Calculated properties

Ba4CaO5 (R-3m) by DFT-HSE06 -> calculated minimum direct band gap 3.46 eV
Cs2RbAgF4 (cesium rubidium silver fluoride) (I4/mmm, #139) by DFT-r2SCAN -> calculated minimum direct band gap 3.55 eV
B2 potassium chloride (Pm-3m, #221) by DFT-HSE06 -> calculated minimum direct band gap 6.60 eV; vs measured: KCl (rock-salt, Fm-3m): band gap = 8.5 eV (approximate)
SrBi2Te4 (strontium bismuth telluride) (R-3m, #166) by DFT-HSE06 -> calculated minimum direct band gap 1.12 eV
V2F7 (vanadium fluoride) (C2/c, #15) by r2SCAN+U -> calculated minimum direct band gap 1.43 eV
Th2(Te2O6)(SO4)2 (P21/c, #14) by DFT-HSE06 -> calculated minimum direct band gap 5.58 eV, calculated E_g (with SOC) 5.44 eV
Cs2CuO2 (P42/mbc) by r2SCAN+rVV10 -> calculated minimum direct band gap 0.66 eV
Si2H3O(OH)Cl2 (P1, #1) by r2SCAN+rVV10 -> calculated minimum direct band gap 6.23 eV